DFT results

Within LDA, MoTiTe4 (P-6m2) is found to have a density of states within about 0.2 eV of the Fermi level of 0.364 states/eV per atom.
Within HSE12s, YCo2B2 (I4/mmm) (on the lattice of YCo2P2) is found to have a density of states within about 0.2 eV of the Fermi level of 0.253 states/eV per atom.
Fe4IrAl5 (P4/mmm) was studied in PBEsol+SOC, where its density of states within about 0.2 eV of the Fermi level equals 0.871 states/eV per atom, its largest spin moment on one atom equals 0.762 μB and its largest orbital moment on one atom, in size equals 0.051 μB.
ScRuZn5 (P4/mmm) was studied in r2SCAN, where its density of states within about 0.2 eV of the Fermi level equals 0.555 states/eV per atom, its shear modulus (Hill average) equals 29.61 GPa, its Young's modulus (Hill average) equals 80.38 GPa, its elastic constant C11 equals 157.3 GPa, its elastic constant C12 equals 36.17 GPa and its elastic constant C13 equals 85.01 GPa.
Within PBEsol, W2Ta3C5 (R-3m) (on the lattice of W2Zr3C5) is found to have a density of states within about 0.2 eV of the Fermi level of 0.423 states/eV per atom.
VMnIrNi (Pmmm) (in the unit cell of VMnIrRh) was studied in PBEsol (remark: doubtful), where its density of states within about 0.2 eV of the Fermi level equals 0.990 states/eV per atom, its mean Fermi velocity equals 2.786 10⁵ m/s, its spin polarisation near the Fermi level equals -6.30 %, its largest spin moment on one atom equals 2.612 μB, its magnetocrystalline anisotropy (positive for an easy axis) equals -0.279 meV/atom and its magnetocrystalline anisotropy per volume (positive for an easy axis) equals -3.457 MJ/m³.
MnNi3Pd (I4mm) was studied in r2SCAN, where its density of states within about 0.2 eV of the Fermi level equals 0.670 states/eV per atom, its spin polarisation near the Fermi level equals -59.30 % and its largest spin moment on one atom equals 3.771 μB.
Within r2SCAN, CsPo (Fm-3m) is found to have a density of states within about 0.2 eV of the Fermi level of 3.765 states/eV per atom, a mean Fermi velocity of 1.312 10⁵ m/s and an energy relative to the Pbam structure of 513.7 meV/atom.